* anti-rutile Ti2N: r2SCAN + Boltzmann transport (remark: this method missed its lab check) λa at 295 K, electron mean free path from (ρλ)_a/ρph,a 5.50 nm, λc at 295 K, electron mean free path from (ρλ)_c/ρph,c 5.69 nm, electron mean free path along [100], weighted by contribution to the current, at 295 K 5.89 nm, current-weighted average electronic mean free path in the c direction at 295 K 6.06 nm
* L12 Mg3In (Pm-3m): r2SCAN+SOC + Boltzmann transport (remark: the same calculation in r2SCAN missed its lab check) electron mean free path λ at 295 K, from the ρλ product and the phonon-limited resistivity 15.4 nm, λe (current-weighted, T = 295 K) 16.3 nm
* LuCd2 (P6/mmm): RPBE + Boltzmann transport (remark: the same calculation in r2SCAN missed its lab check; the phonons aren't converged; the lattice has imaginary phonons at 295 K in one or more functionals) λa at 295 K, electron mean free path from (ρλ)_a/ρph,a 7.25 nm, λc at 295 K, electron mean free path from (ρλ)_c/ρph,c 5.66 nm, electron mean free path along [100], weighted by contribution to the current, at 295 K 7.73 nm, current-weighted average electronic mean free path in the c direction at 295 K 6.16 nm
* Os2Al3 (I4/mmm): r2SCAN + Boltzmann transport (remark: this method missed its lab check) λa at 295 K, electron mean free path from (ρλ)_a/ρph,a 12.3 nm, λc at 295 K, electron mean free path from (ρλ)_c/ρph,c 9.96 nm, electron mean free path along [100], weighted by contribution to the current, at 295 K 14.3 nm, current-weighted average electronic mean free path in the c direction at 295 K 9.86 nm
* body-centered tetragonal In: r2SCAN + Boltzmann transport λa at 295 K, electron mean free path from (ρλ)_a/ρph,a 7.69 nm, λc at 295 K, electron mean free path from (ρλ)_c/ρph,c 6.73 nm, electron mean free path along [100], weighted by contribution to the current, at 295 K 7.81 nm, current-weighted average electronic mean free path in the c direction at 295 K 7.43 nm
* beta′-AgZn: RPBE + Boltzmann transport (remark: the same calculation in r2SCAN missed its lab check) electron mean free path λ at 295 K, from the ρλ product and the phonon-limited resistivity 11.8 nm, λe (current-weighted, T = 295 K) 12.2 nm
* lithium-intercalated graphite (LiC6): RPBE + Boltzmann transport (remark: the same calculation in r2SCAN missed its lab check) λa at 295 K, electron mean free path from (ρλ)_a/ρph,a 30.5 nm, λc at 295 K, electron mean free path from (ρλ)_c/ρph,c 18.3 nm, electron mean free path along [100], weighted by contribution to the current, at 295 K 33.3 nm, current-weighted average electronic mean free path in the c direction at 295 K 25.2 nm
* MgAl2 (I41/amd): RPBE + Boltzmann transport (remark: the same calculation in r2SCAN missed its lab check) λa at 295 K, electron mean free path from (ρλ)_a/ρph,a 11.8 nm, λc at 295 K, electron mean free path from (ρλ)_c/ρph,c 11.5 nm, electron mean free path along [100], weighted by contribution to the current, at 295 K 12.4 nm, current-weighted average electronic mean free path in the c direction at 295 K 12.3 nm
* Li2PdAl (F-43m): RPBE + Boltzmann transport (remark: the same calculation in r2SCAN missed its lab check) electron mean free path λ at 295 K, from the ρλ product and the phonon-limited resistivity 10.7 nm, λe (current-weighted, T = 295 K) 11.3 nm
* alpha′-Ag3In (Pm-3m): r2SCAN+SOC + Boltzmann transport (remark: the same calculation in r2SCAN missed its lab check) electron mean free path λ at 295 K, from the ρλ product and the phonon-limited resistivity 15.9 nm, λe (current-weighted, T = 295 K) 16.8 nm
* LiPd (P-6m2): r2SCAN+SOC + Boltzmann transport (remark: the same calculation in r2SCAN missed its lab check) λa at 295 K, electron mean free path from (ρλ)_a/ρph,a 38.9 nm, λc at 295 K, electron mean free path from (ρλ)_c/ρph,c 36.1 nm, electron mean free path along [100], weighted by contribution to the current, at 295 K 40.9 nm, current-weighted average electronic mean free path in the c direction at 295 K 40.1 nm
* PtAg3 (Pm-3m): r2SCAN+SOC + Boltzmann transport (remark: the same calculation in r2SCAN missed its lab check) electron mean free path λ at 295 K, from the ρλ product and the phonon-limited resistivity 38.4 nm, λe (current-weighted, T = 295 K) 41.4 nm